Computed values

Q: What does DFT-PBE give for YAgGe [P-62m] (-2% uniaxial strain along [11-20])?
A: The average volume per atom is 20.9 Å³/atom.

Task: estimate the revPBE+D3(BJ) result for CaHBr [P4/nmm] (+1% biaxial strain in the (001) plane) (remark: doubtful: it relaxed to a cell whose proportions differ from the given one's by over 8%).
Answer: lowest zone-center optical phonon frequency (negative if imaginary) 104.9 cm-1

Q: What does DFT (LDA) give for ordered Mg0.5Hg0.5Se [R3m]?
A: The average volume per atom is 26.7 Å³/atom.

Q: What does DFT-PBEsol give for La2NiSiS6 [P4/mmm] (at 5 GPa)?
A: The average volume per atom is 17.7 Å³/atom.

Q: What does DFT-PBEsol give for Ti2CN [P4/mmm] (-1.6% uniaxial strain along [100])?
A: The lowest zone-center optical phonon frequency (negative if imaginary) is 297.9 cm-1.

Q: What does DFT (r2SCAN) give for Ba2ZrTiO6 [P4/mmm] (-1.5% uniaxial strain along [110])?
A: The a-axis lattice constant is 4.097 angstrom, the cell parameter along the c axis is 8.198 angstrom, the D_calc is 6.151 g/cm^3, the average nearest-neighbor distance is 2.177 angstrom, the minimum distance from Zr to its nearest neighbors is 2.049 angstrom and the distance from Zr to its farthest first-shell neighbor is 2.147 angstrom.

Task: estimate the PBE+D3(BJ) result for ordered AlSe0.5S0.5 [P63mc].
Answer: D_calc 2.978 g/cm^3, average nearest-neighbor distance 2.385 angstrom, a-axis lattice constant 3.640 angstrom, cell parameter along the c axis 16.04 angstrom and average of the 4 shortest interatomic distances from the Al site 2.430 angstrom

Q: What does DFT (LDA) give for Ga2PSb [P-4m2]?
A: The formation energy is -0.20 eV/atom.